Computed values

| Formula | Symmetry | Case | Method | Remark | Result |
|---|---|---|---|---|---|
| α-cristobalite SiO2(101) surface with 4.9 single silanols/nm² | - | etch step (*O)SiF3 + MeOH(g) → *OH + SiF3(OCH3)(g) (MeOH breaking the last Si-O back bond; once the site has reacted with 2 HF), simulation cell of 1.63 nm² | r²SCAN+rVV10 | - | zero-point correction to the adsorption energy before reaction 0.05 eV; zero-point correction to the reaction energy (from the separated reactants to the separated products) 0.02 eV |
| monoclinic As2Se3 | P21/c | Ga on As's site, on the 4e site with 3 Se neighbours at a mean 2.42 Å | r²SCAN+rVV10 | - | Bader charge of the Ga atom (defect charge 0) 1.04 e; Bader charge of the Ga atom (defect charge -2) 0.53 e |
| wurtzite GaN | P63mc | W on Ga's site, charge +3, no free-carrier scattering, averaged over directions | HSE06 (partly with r²SCAN force constants) + T-matrix and Boltzmann transport | the same calculation in r2SCAN missed its lab check on dopants that give free carriers; the defect's scattering is probably a little low; from a small supercell, whose images affect the defect strongly | lattice thermal conductivity at 300 K (1e17 defects/cm³) 238 W/(m K); lattice thermal conductivity at 300 K (1e18 defects/cm³) 230 W/(m K); lattice thermal conductivity at 300 K (1e19 defects/cm³) 183 W/(m K); lattice thermal conductivity at 300 K (1e20 defects/cm³) 90.0 W/(m K); lattice thermal conductivity at 300 K (1e21 defects/cm³) 31.9 W/(m K) |
| a free-standing (011) film of 12 cation layers cut from polar orthorhombic (Pca21) Hf0.5Zr0.5O2 | - | polar axis c, Hf and Zr in alternate planes, with 1 × (OH⁻ added on the positive face and H⁺ added on the negative face) per 37 Å² cell | LDA on r²SCAN+rVV10 geometries | not checked against measurements; rough, as the bare film leaves this phase | energy change from the bare film (per pair of charges put on the faces, taking up H2O, negative if favorable) -1.899 eV |
| gas-phase ion-pair formation e⁻ + SiMeI2 → SiI2⁻ + CH3⁺ + e⁻ | - | - | r²SCAN-D4//ωB97X-D3(BJ) | not checked against measurements | thermochemical threshold energy at 0 K 10.41 eV |
| antipolar orthorhombic (Pbca) Hf0.5Zr0.5O2 with La on 6.25% of the cation sites and compensating vacancies on 1.56% of the O sites | - | clamped to the polar phase's (001) plane at -1% biaxial strain, in its own lowest orientation, one quasi-random Hf15Zr15La2O63 cell | r²SCAN+rVV10 | - | effective coordination number of La 6.5; mean bond length of La 2.385 Å; effective coordination number of Hf 6.8; mean bond length of Hf 2.129 Å; effective coordination number of Zr 6.6; mean bond length of Zr 2.141 Å |
| bond scission of adsorbed Ru(CH2CHCHCH2)(CO)3 that gives Ru(CH2CHCHCH)(CO)3* and H* on ruthenium (0001) | - | - | harmonic transition-state theory on rev-vdW-DF2 | this method missed its lab check on barriers | log10 of the forward rate constant in s⁻¹ (200 °C) 11.2; log10 of the forward rate constant in s⁻¹ (300 °C) 11.6; log10 of the forward rate constant in s⁻¹ (400 °C) 11.8; log10 of the backward rate constant in s⁻¹ (300 °C, per site at unit coverages) 7.7; log10 of the reaction probability per collision from the gas (300 °C) 0.0 |
| RuAl | Pm-3m | dissolved Pt, rich limits set by the pure elements or spontaneous vacancies, ignoring other compounds | optB86b-vdW on r²SCAN geometries | the same calculation in r2SCAN missed its lab check; this route is in doubt | equilibrium activation energy of diffusion by Al vacancies, from its most stable site (Ru-rich) 7.18 eV; equilibrium activation energy of diffusion by Al vacancies, from its most stable site (Al-rich) 10.95 eV |
| ZrO2 (polar orthorhombic, Pca2_1) co-doped with Y on 3.12% and Ga on 3.12% of cation sites, with charge-compensating vacancies on 1.56% of the O sublattice | - | fully relaxed Zr30YGaO63 supercell, one special quasi-random structure | r²SCAN+rVV10 | not checked against measurements | Hill bulk modulus 207 GPa; Hill shear modulus 96 GPa |
| zinc-blende Ge0.5Si0.5 | - | substitutional In impurity at the Si site (In_{Si}), ordered structure, -1 charge state, defect concentration 1×10²⁰ cm⁻³, electron-phonon scattering neglected | HSE06 (partly with r²SCAN force constants) + T-matrix and Boltzmann transport | the same calculation in r2SCAN missed its lab check on dopants that give free carriers; the real, disordered material conducts heat much less well | lattice thermal conductivity at 300 K (with only the defect's mass change) 63.1 W/(m K); lattice thermal conductivity at 300 K (with only the defect's force-constant change) 84.0 W/(m K) |
| one Ne atom on free-standing pristine monolayer 1H-WSe2 | - | - | RPBE-D3(0) on r²SCAN+rVV10 geometries | r2SCAN+rVV10 missed its lab check on the few such cases measured; partly strain, at r2SCAN+rVV10's lattice constant | energy relative to the free gas (at the transition state for passing through) 7.96 eV; barrier to pass through the sheet from its physisorption well 8.02 eV; barrier from its well within the opening to the highest point of its way through 0.228 eV |
| pristine β-Ga2O3(010) | - | reaction Ga(Me2amd)2* + H(Me2amd)(g) → Ga(Me2amd)3* + H* (on O) (Me2amd = N,N'-dimethylacetamidinate) at a top Ga atom (originally bonded to 3 O), surface area of 1.37 nm² per cell | HSE06-D3(BJ)//r²SCAN+rVV10 | not checked against measurements; a state may be metastable; crowded by its periodic images; the surface is metastable, as it has a lower form | reaction energy of the ligand's uptake -1.37 eV |
| gas-phase dissociation MoOCl(NMe2) → MoO(NMe2) + Cl | - | - | PBE0-D3(BJ)//ωB97X-D3(BJ) | not checked against measurements; a ground state's spin is unsure | bond dissociation energy at 0 K 4.42 eV |
| gaseous V(OMe)3 | - | name: trimethoxovanadium | B2GP-PLYP-D3(BJ)//ωB97X-D3(BJ) | not checked against measurements | vertical ionization energy 7.01 eV; adiabatic ionization energy 6.22 eV; adiabatic electron affinity 0.67 eV; anion vertical detachment energy 1.52 eV |
| rutile stannic oxide | P4_2/mnm | C interstitial (C_{i}), in the lowest-energy configuration along its migration path | r2SCAN meta-GGA | a rival form or path lies close; not checked against measurements | lowest principal value of the elastic dipole (positive if it expands the crystal) (charge +4, Fermi level at the valence band top) 2.3 eV; middle principal value of the elastic dipole (positive if it expands the crystal) (charge +4, Fermi level at the valence band top) 3.2 eV; highest principal value of the elastic dipole (positive if it expands the crystal) (charge +4, Fermi level at the valence band top) 22.6 eV |
| ethylenediamine-promoted hydrolytic cleavage of the Si–N bond of SiF3-NHSiH3 (a cluster representing silicon nitride) in water | - | with 3 extra explicit water molecules and 1 M etchant, via an associative route | r²SCAN-D4/SMD//B3LYP-D4 | this method missed its lab check; in ωB97M-V/SMD it lies below a neighboring minimum, so is no barrier from that side | Gibbs energy of the fourth transition state relative to the separated reactants (H transfer, 25 °C) -30.1 kJ/mol; Gibbs energy of the fifth transition state relative to the separated reactants (Si-N breaks, 25 °C) -25.3 kJ/mol |
| SiH3N(CH3)2 adsorbed on Si-terminated t-WSi2(112) | - | - | RPBE//rev-vdW-DF2 | the same calculation in rev-vdW-DF2 missed its lab check | adsorption energy (negative if bound) -0.24 eV; formation energy (against CH4(g), NH3(g), SiH4(g) and H2(g)) 1.89 eV |
| the gas-phase reaction ScCp2(OMe) → ScCp2 + OMe | - | - | a collision-limit estimate on r²SCAN-D4//PBE0-D3(BJ) | not checked against measurements | log10 of an upper bound on the high-pressure rate constant in s⁻¹ (200 °C) -27.7; log10 of an upper bound on the high-pressure rate constant in s⁻¹ (300 °C) -19.5; log10 of an upper bound on the high-pressure rate constant in s⁻¹ (400 °C) -13.8 |
| sapphire (aluminium oxide) | - | substitutional C impurity at the O site paired with a substitutional N impurity at the O site (C_{O}–N_{O}), charge +2, spin 1/2, about C1 symmetry, nucleus: O with 4 Al at 1.84 to 1.96 Å, 2.64 Å from the atom with the most spin | DD-PBE0 on HSE06 geometries | - | isotropic ¹⁷O hyperfine coupling a -11.6 MHz; axial ¹⁷O hyperfine coupling b (A∥ = a + 2b) -4.22 MHz; quadrupole coupling eQVzz/h of ¹⁷O 2.23 MHz; net spin on the atom (in its Voronoi cell) 0.024 electrons |
| O-site F dopant in low-density a-InGaZnO4 (5.53 g/cc) | - | charge +1, as a fluoride ion, with F bonded to Ga at 1.88 Å, Zn at 2.04 Å, In at 2.35 Å | r2SCAN meta-GGA | a learned potential made the glass | highest harmonic wavenumber of the defect's atoms, with the host held 479 cm-1; Bader charge of that F -0.80 e |
| Si3H8* + Br* → SiH3SiH2SiH2* + HBr* on the Si-terminated TiSi(210) surface (b < c < a) | - | - | r²SCAN+rVV10//rev-vdW-DF2 | the same calculation in rev-vdW-DF2 missed its lab check; an adsorbate has partly split; a lower path, on which other bonds change too, may exist | activation barrier from the separately adsorbed reactants 1.64 eV |
| isolated Ti adatom on clean Ta-terminated θ-TaN(0001) | - | - | r²SCAN+rVV10 | this method missed its lab check on barriers; the program warned about an electronic state; the slab's magnetism may be an artefact | hopping diffusion barrier in the easiest direction 0.201 eV |
| gas-phase ion-pair dissociation e⁻ + YOBr → YBr⁺ + O⁻ + e⁻ | - | - | CCSD(T)//ωB97X-D3(BJ) | not checked against measurements | thermochemical threshold energy at 0 K 11.83 eV |
| GaN cluster model GaCl2(H2O)-NH2 in the intermediate state of its Ga–N bond-breaking reaction with HBr in water | - | 3 further explicit waters, etchant at 1 mol/L, its parts already together, a path on which the metal first binds the new group; at this point: with the bond whole and a new group other than water on the metal | B3LYP-D4/C-PCM | - | Ga-N distance (bond to the leaving group) 1.983 Å; Ga-Br distance (new bond) 2.353 Å; angle between the new bond and the bond to the leaving group 108 degrees |